{"formula": "amorphous InGaZnO4 of low density (5.53 g/cm³)", "case": "O atom (neighbours Zn at 2.00 Å (which has 4 O), Zn at 2.00 Å (4 O), Zn at 2.06 Å (4 O), Zn at 2.15 Å (4 O), Zn at 2.31 Å (4 O)), defect-free, quenched sample 4, 1 eV broadening, energy scale calibrated to ZnO's measured peak", "xc": "r²SCAN with half a core hole", "remark": "such values missed their lab check; a learned potential made the glass", "onset energy of the oxygen K-edge NEXAFS spectrum at the 0.25 Mb level [eV]": 532.24, "spectral centroid Ec of the oxygen K-edge absorption in the range 528 to 548 eV [eV]": 538.58, "oxygen K-edge absorption peak energy (1st of 3 peaks) [eV]": 534.4, "energy position of oxygen K-edge XANES peak 2 of 3 [eV]": 536.5, "energy of the 3rd of 3 absorption maxima at the oxygen K edge [eV]": 538.6}